Simulation summary

r²SCAN gives La$_{2}$Mn$_{2}$GaGe$_{3}$ (I$\bar{4}$m2) a net magnetic moment μ of 0.0 μB/atom.